GaB2P2Sb (space group P3m1), 5 GPa
functional: DFT (PBEsol)
mean atomic volume: 15.8 Å³/atom

Ti6TaSiC4 (space group P-6m2)
functional: r²SCAN+rVV10+SOC
mean atomic volume: 12.4 Å³/atom

LiScRhSb (space group F-43m)
functional: optB88-vdW
lowest zone-center optical phonon frequency (negative if imaginary): 153.4 cm^-1

Co7Ag (space group Fm-3m), on the lattice of Co7Cu
functional: MACE-MPA-0 (machine-learned potential)
remark: without LO-TO splitting
highest Γ-point phonon frequency: 328 cm^-1

Pd3Sn2S2 (space group R-3m)
functional: SG4
E_f: -0.48 eV per atom

Ba3P2Se8 (space group R-3m)
functional: SevenNet-0 (machine-learned potential)
E_f: -1.08 eV per atom

Nb6ReAl (space group Pm-3)
functional: rev-vdW-DF2
remark: doubtful: it includes the strain energy of another functional's geometry
E_f: -0.19 eV per atom

Ba2MgO2Cl2 (space group C2/m)
functional: DFT (r2SCAN)
average distance from the Mg site to its 2 nearest neighbors: 1.893 Å

LiAgS (space group Cmme)
functional: SevenNet-0+D3(BJ) (machine-learned potential)
mean atomic volume: 18.4 Å³/atom

NbW (space group Pmm2)
functional: DFT (PBEsol)
mean atomic volume: 16.8 Å³/atom

tetragonal yttrium niobate, +0.8% equibiaxial strain in (001)
functional: DFT (r2SCAN)
a-axis lattice constant: 5.240 Å
unit-cell parameter c: 10.93 Å
theoretical density: 5.442 g/cm3
mean nearest-neighbour distance: 1.957 Å
shortest Y–neighbor distance in the first coordination shell: 2.360 Å
distance from yttrium to the furthest atom in its first coordination sphere: 2.374 Å
experimental value: unstrained YNbO4 (fergusonite, tetragonal, I41/a): density 5.7 g/cm³ (natural mineral); unstrained YNbO4 (scheelite, I41/a): a = 5.16, c = 10.91 Å

MgTi2Pt2 (space group Immm)
functional: revTPSS
net spin moment: 0.17 μB per atom

TaMoAu2 (space group Cmmm)
functional: DFT (PBEsol)
remark: without LO-TO splitting
highest Γ-point phonon frequency: 193 cm^-1

Ga4P2AsSb (space group Pmm2)
functional: hybrid DFT (HSE06)
mean atomic volume: 23.0 Å³/atom

SnCdTe2 (space group P3m1)
functional: PBE0-1/3
calculated bandgap energy: 1.35 eV

Sc3Zn2Ga (space group P-3m1)
functional: HSEsol+SOC
bulk modulus: 87 GPa

Tl2Se3 (thallium(III) selenide) (space group C2/c)
functional: DFT (r2SCAN)
mean atomic volume: 29.0 Å³/atom

CoIn2Cu (space group P4/mmm)
functional: SCAN
remark: not the ground state
net spin moment: 0.28 μB per atom

GaBAs2 (space group P-4m2), at 3 GPa
functional: hybrid DFT (HSE06)
calculated direct gap E_g,dir: 1.350 eV

wurtzite AlN (space group P63mc), +0.75% shear strain between [0001] and [1-100]
functional: DFT (PBEsol)
lowest zone-center optical phonon frequency (negative if imaginary): 235.4 cm^-1
lattice thermal conductivity (κ_xx + κ_yy + κ_zz)/3 at 300 K: 308.2 W/m-K
κ_L (⊥ c, 300 K): 320.4 W/m-K
κ_L along the c axis at 300 K: 284.0 W/m-K
lattice thermal conductivity (κ_xx + κ_yy + κ_zz)/3 at 300 K with one isotope per element: 308.6 W/m-K
experimental value: unstrained AlN (P63mc): thermal conductivity 170 W/(m K) (manufacturer's data); unstrained AlN (wurtzite, P63mc): thermal conductivity 180 W/(m K) (ceramic), thermal conductivity 2.85 W/(cm K) (300 K, highest measured value)

CoAsS (space group Pmn21), +1.2% shear strain between [010] and [001]
functional: PBEsol+DMFT
calculated bandgap energy: 0.00 eV
experimental value: unstrained CoAsS (cobaltite, Pca21): band gap 0.75 eV (298 K)

Cu2ZnHfSe4 (space group I-42m)
functional: r²SCAN+SOC
remark: doubtful
conduction-band effective mass: 0.58 m_e

Y2Co4AlGa3 (space group Amm2)
functional: optB86b-vdW
density of states within about 0.2 eV of the Fermi energy: 0.624 states/eV per atom

Ga2SbSe (space group R-3m)
functional: optB88-vdW+U+SOC
density of states within about 0.2 eV of the Fermi energy: 0.374 states/eV per atom